## Ca1 Mg2 Pd2 (space group No. 139)
r2SCAN results
mean Bader basin volume V$_{Bader}$ of Ca: 15.0 Å^3
mean Bader basin volume V$_{Bader}$ of Mg: 7.2 Å^3
mean Bader basin volume V$_{Bader}$ of Pd: 37.4 Å^3

## O6 Pb2 Ti1 V1 (space group No. 107)
r²SCAN+U results
mean Bader basin volume V$_{Bader}$ of Pb: 20.3 Å^3
mean Bader basin volume V$_{Bader}$ of Ti: 7.6 Å^3
mean Bader basin volume V$_{Bader}$ of V: 7.6 Å^3
mean Bader basin volume V$_{Bader}$ of O: 13.2 Å^3

## C$_{16}$H$_{18}$N$_4$S$_2$ (space group No. 14)
r²SCAN+rVV10 results
mean Bader basin volume V$_{Bader}$ of C: 9.8 Å^3
mean Bader basin volume V$_{Bader}$ of H: 6.2 Å^3
mean Bader basin volume V$_{Bader}$ of N: 13.8 Å^3
mean Bader basin volume V$_{Bader}$ of S: 30.1 Å^3

## Cu1 Ni1 Te2 (space group No. 115)
r²SCAN+rVV10 results
mean Bader basin volume V$_{Bader}$ of Cu: 13.0 Å^3
mean Bader basin volume V$_{Bader}$ of Ni: 13.4 Å^3
mean Bader basin volume V$_{Bader}$ of Te: 29.7 Å^3

## Cr2 Te6 Tl3 U1 (space group No. 12)
r²SCAN+rVV10 results
mean Bader basin volume V$_{Bader}$ of Tl: 31.2 Å^3
mean Bader basin volume V$_{Bader}$ of Cr: 13.3 Å^3
mean Bader basin volume V$_{Bader}$ of U: 23.1 Å^3
mean Bader basin volume V$_{Bader}$ of Te: 37.2 Å^3

## Ca4 Pt4 Si3 (space group No. 15)
r2SCAN results
mean Bader basin volume V$_{Bader}$ of Ca: 13.3 Å^3
mean Bader basin volume V$_{Bader}$ of Pt: 28.2 Å^3
mean Bader basin volume V$_{Bader}$ of Si: 17.1 Å^3

## ordered W$_{0.5}$Mo$_{0.5}$Cr (space group No. 123)
r2SCAN results
mean Bader basin volume V$_{Bader}$ of W: 16.8 Å^3
mean Bader basin volume V$_{Bader}$ of Mo: 15.7 Å^3
mean Bader basin volume V$_{Bader}$ of Cr: 11.0 Å^3

## La4FeBi2 (space group I4/mmm)
r²SCAN+rVV10 results
mean Bader basin volume V$_{Bader}$ of La: 25.6 Å^3
mean Bader basin volume V$_{Bader}$ of Fe: 18.9 Å^3
mean Bader basin volume V$_{Bader}$ of Bi: 48.9 Å^3

## Fe9 Hf2 Y1 (space group No. 166)
r2SCAN results
mean Bader basin volume V$_{Bader}$ of Y: 14.3 Å^3
mean Bader basin volume V$_{Bader}$ of Hf: 14.7 Å^3
mean Bader basin volume V$_{Bader}$ of Fe: 14.4 Å^3

## O3 Pb2 (space group No. 167)
r2SCAN results
mean Bader basin volume V$_{Bader}$ of Pb: 17.2 Å^3
mean Bader basin volume V$_{Bader}$ of O: 13.6 Å^3

## Ga13 Mg2 (space group No. 166)
r2SCAN results
mean Bader basin volume V$_{Bader}$ of Mg: 6.9 Å^3
mean Bader basin volume V$_{Bader}$ of Ga: 21.5 Å^3

## Fe1 Si1 Sm1 (space group No. 129)
r2SCAN results
mean Bader basin volume V$_{Bader}$ of Sm: 20.7 Å^3
mean Bader basin volume V$_{Bader}$ of Fe: 13.5 Å^3
mean Bader basin volume V$_{Bader}$ of Si: 22.8 Å^3

## Hf2 Mn1 Zn6 (space group No. 164)
r2SCAN results
mean Bader basin volume V$_{Bader}$ of Hf: 16.0 Å^3
mean Bader basin volume V$_{Bader}$ of Mn: 13.8 Å^3
mean Bader basin volume V$_{Bader}$ of Zn: 15.9 Å^3

## Mg1 Ni1 Zr2 (space group No. 99)
r2SCAN results
mean Bader basin volume V$_{Bader}$ of Mg: 8.1 Å^3
mean Bader basin volume V$_{Bader}$ of Zr: 22.4 Å^3
mean Bader basin volume V$_{Bader}$ of Ni: 24.1 Å^3

## Pt1 Rh9 W2 (space group No. 123)
r2SCAN results
mean Bader basin volume V$_{Bader}$ of W: 12.8 Å^3
mean Bader basin volume V$_{Bader}$ of Rh: 14.1 Å^3
mean Bader basin volume V$_{Bader}$ of Pt: 16.5 Å^3

## FePd6Au (space group P4/mmm)
r2SCAN results
mean Bader basin volume V$_{Bader}$ of Fe: 10.6 Å^3
mean Bader basin volume V$_{Bader}$ of Pd: 15.3 Å^3
mean Bader basin volume V$_{Bader}$ of Au: 17.4 Å^3